Q: What does transition-state theory on optB88-vdW//r²SCAN+rVV10 give for the reaction C2H5O* → C2H5* + O* at a full inhibitor layer of ethanol (bound by EtOH → C2H5O* + ½ H2; 6.7 per nm²) on bare TiN(100) (1.78 nm² cell) (remark: r2SCAN+rVV10 missed its lab check on layers' densities and losses; with estimated vibrations)?
A: The Arrhenius activation energy of the forward reaction (250 °C) is 1.84 eV, the log10 of the rate constant of the forward reaction in s⁻¹ (250 °C) is -3.9 and the log10 of the forward rate per site in s⁻¹, ignoring the reverse reaction (250 °C) is -3.9.

Task: estimate the transition-state theory on optB88-vdW//r²SCAN+rVV10 result for the reaction CH3O3S* → CH3O2S* + O* at a full inhibitor layer of methanesulfonic acid (bound by MeSO3H → CH3SO3* + ½ H2; 5.9 per nm²) on bare molybdenum(110) (1.54 nm² supercell) (remark: r2SCAN+rVV10 missed its lab check on layers' densities and losses; with estimated vibrations).
Answer: Arrhenius activation energy of the forward reaction (250 °C) 1.04 eV, log10 of the rate constant of the forward reaction in s⁻¹ (250 °C) 3.5 and log10 of the forward rate per site in s⁻¹, ignoring the reverse reaction (250 °C) 3.5